Formula; Space group; System; Method; Result
LiScI4; C2/m; -; r²SCAN+D3(BJ); ΔH_f -1.66 eV per atom
trigonal Bi₂Sr₃(112̄0) surface; P3̄m1; 8.4 Å film; DFT (PBEsol); VBM depth below vacuum 3.33 eV